* Ti$_{3}$Cu$_{5}$ (space group P4/mmm): PBEsol+DMFT theoretical band gap 0.00 eV
* Ga$_{7}$P$_{2}$As$_{3}$Sb$_{2}$ (space group Cm), at a pressure of 2 GPa: r2SCAN+rVV10 theoretical band gap 0.69 eV
* ordered W$_{0.75}$Mo$_{0.25}$O$_{3}$ (space group Pmm2), +1% biaxial strain parallel to (010): DFT-r2SCAN theoretical band gap 0.65 eV
* CF-type CaAl$_{2}$O$_{4}$, at a pressure of 4 GPa: DFT-HSE06 theoretical band gap 6.78 eV
* PdPt$_{2}$AgO$_{6}$ (space group Cmmm): WC theoretical band gap 0.00 eV
* C$_{5}$H$_{5}$BO$_{4}$ (space group P2$_{1}$/c), +1.2% biaxial strain parallel to (001): r2SCAN+D3(BJ) theoretical band gap 2.76 eV
* RuNiPt$_{6}$ (space group I4/mmm): DFT (LDA) theoretical band gap 0.00 eV
* ScCu$_{3}$O$_{6}$ (space group Cmmm), [010] axis strained uniaxially by -1%: DFT-r2SCAN theoretical band gap 0.00 eV